Simulation summary

NiSi2 [Fm-3m], Al on Si's site near Si on Ni's site / RPBE (remark: not checked against measurements; the real crystal may never be dilute in its defects) / formation energy relative to the Al_Ni substitution: -0.56 eV